formula; symmetry; system; method; remark; result
ZnAlSbTe; R3m, no. 160; Sb-site O (OSb), at the allowed chemical potentials that minimize its formation energy; r2SCAN+rVV10 with HSE06 band edges; -; "formation energy with Fermi level at valence band top (charge +1) 2.46 eV; formation energy with Fermi level at valence band top (charge 0) 3.75 eV; formation energy with Fermi level at valence band top (charge -1) 4.08 eV; formation energy with Fermi level at valence band top (charge -2) 6.26 eV; formation energy with Fermi level at valence band top (charge -3) 8.08 eV"
defect chalcopyrite ZnGa₂Se₄; I4̄, no. 82; Zn-site Li (LiZn), at the allowed chemical potentials that minimize its formation energy; r2SCAN with HSE06 band edges; further charges may be stable; formation energy with Fermi level in mid gap 0.05 eV
CaMgP₂O₇; P1̄, no. 2; Ca-site Li (LiCa); r2SCAN with HSE06 band edges; further charges may be stable; "unpaired electrons (charge 0) 1; unpaired electrons (charge -1) 0.00"
LaNi2As2; P4/nmm; (112) surface, ending in NiAs over La2Ni2As2; r²SCAN; -; work function 3.87 eV